DFT results

Task: estimate the MACE-MPA-0 (machine-learned potential) result for a (010) slab of ScGaAlN3 (No. 44) (8.7 Å thick film).
Answer: surface energy per unit area 0.89 J/m2

Q: What does DFT (LDA) give for FeNiB2 (Pmc21)?
A: The mean atomic volume is 7.5 Å³ per atom.

Q: What does DFT-PBEsol give for a (10-10) slab of 2H-silicon carbide (No. 186) (16.0 Å film with H-terminated surfaces)?
A: The surface formation energy with respect to the bulk and H2 molecules is -0.002 J/m2.

Q: What does SevenNet-l3i5+D3(BJ) (machine-learned potential) give for Mg3ZnF8 (No. 71)?
A: The E_form is -3.30 eV atom⁻¹.

Task: estimate the rigid-ion Morse (force field) result for TiSiO4 (Pmn21) (remark: without LO-TO splitting).
Answer: maximum zone-center phonon frequency (no LO-TO splitting) 956 cm-1

Task: estimate the MS2 result for a N-on-C substitution (site 2 of 3) in Ta3NbC3 (No. 160) (1 out of 12).
Answer: DOS within ~0.4 eV of E_F 0.294 states/eV per atom

Task: estimate the revTPSS result for a (100) slab of silica (No. 4) (8.7 Å thick film).
Answer: E_vac − E_VBM 8.30 eV
Experimentally, SiO2 (amorphous) has an ionisation energy of 9.4 eV.

Task: estimate the DFT-r2SCAN result for ZrTiSi2 (Pmc21).
Answer: a-axis length 3.717 angstrom, b 5.170 angstrom and cell parameter along the c axis 6.795 angstrom

Task: estimate the DFT-PBE result for a (010) slab of HfVSi4 (No. 38) (7.1 Å thick film).
Answer: E_vac − E_VBM 4.58 eV

Task: estimate the PBE+D3 result for a sheet of δ-gallium selenide (1L).
Answer: conduction band minimum below the vacuum level 3.62 eV
In experiments on GaSe (phase not stated), the electron affinity is 3.35 eV.

Q: What does DFT-PBE give for ScAlN2 (No. 156)?
A: The calculated band gap is 2.91 eV.

Task: estimate the RPBE result for the (001) surface of FeB-type TiSi (Pnma) (5.0 Å film).
Answer: DOS within ~0.2 eV of E_F 1.207 states/eV per atom

Task: estimate the RPBE+D3 result for Li3Mg3Hg2 (No. 187) (remark: doubtful).
Answer: DOS within ~0.4 eV of E_F 0.335 states/eV per atom

Q: What does DFT-r2SCAN give for a neutral Ti vacancy defect in Hf2ZrTiO8 (No. 82) (48-atom supercell, elemental reference states)?
A: The formation energy is 15.62 eV.

Task: estimate the DFT-PBE result for a (11-20) slab of Ga5PAs4 (No. 160) (8.1 Å thick film).
Answer: calculated minimum direct band gap 1.288 eV
Experiment gives bulk GaP0.2As0.8 (alloy, F-43m) a band gap of 1.65 eV (300 K, direct, electroreflectance).

Task: estimate the DFT (LDA) result for a (11-20) slab of Li4NCl (No. 166) (7.2 Å thick film).
Answer: calculated minimum direct band gap 1.447 eV

Task: estimate the DFT-PBE result for a (010) slab of SnGeN2 (No. 46) (7.7 Å thick film).
Answer: conduction band minimum below the vacuum level 3.35 eV

Q: What does DFT-PBEsol give for a (11-20) slab of In2PSb (No. 166) (7.9 Å thick film)?
A: The calculated band gap is 0.00 eV.

Task: estimate the DFT-PBEsol result for the (010) surface of Rb2CaHfSe4 (C2/m) (10.1 Å film).
Answer: surface energy per unit area 0.45 J/m2

Task: estimate the LAK result for HfV2H4 (No. 88) (remark: doubtful: it includes the strain energy of another functional's geometry).
Answer: E_form -0.33 eV atom⁻¹

Q: What does DFT-PBEsol give for Al substituting for Ge in Ca4GeN4 (P21/c) (1 in 4)?
A: The substitution energy is -0.09 eV.

Task: estimate the DFT-PBE result for ScIn2GaO6 (No. 146).
Answer: ε(0) 16.7

Task: estimate the DFT (LDA) result for a (001) slab of C54 titanium disilicide (10.7 Å thick film) (remark: doubtful: it includes the strain energy of another functional's geometry).
Answer: surface energy per unit area 2.24 J/m2

Task: estimate the RPBE result for a (010) slab of yttrium tantalate (No. 14) (7.4 Å thick film) (remark: doubtful: it includes the strain energy of another functional's geometry).
Answer: surface energy per unit area 0.73 J/m2

Task: estimate the LAK result for ZrSn3S8 (No. 10).
Answer: calculated minimum direct band gap 1.538 eV

Task: estimate the DFT (LDA) result for Ta3NbN4O4 (No. 8) (remark: doubtful: it includes the strain energy of another functional's geometry).
Answer: E_form -2.19 eV atom⁻¹

Q: What does DFT (LDA) give for a neutral Ga vacancy defect (next to 1 As and 3 Sb) in Ga2SbAs (No. 25) (24-atom supercell, elemental reference states) (remark: doubtful)?
A: The formation energy is 2.03 eV.

Q: What does DFT (LDA) give for the (010) surface of TiVS2 (Pmc21) (11.6 Å film)?
A: The calculated band gap is 0.00 eV.

Q: What does DFT-PBEsol give for a neutral Mg vacancy defect (site 1 of 2) in MgZn2O3 (No. 8) (36-atom host supercell)?
A: The total magnetization of the cell is 2 μ_B and the maximum spin magnetic moment on a single atom is 0.249 μ_B.

Task: estimate the DFT-PBEsol result for the (100) surface of Ga2AlP2As (I-4m2) (3.9 Å film).
Answer: E_vac − E_VBM 5.46 eV

Task: estimate the WC result for a (11-20) slab of In2GaAs2Sb (No. 156) (8.6 Å thick film).
Answer: E_vac − E_VBM 4.77 eV

Q: What does DFT-PBE give for the (101) surface of CoNiSi4 (P4/mmm) (6.2 Å film) (remark: doubtful)?
A: The DOS within ~0.2 eV of E_F is 0.224 states/eV per atom.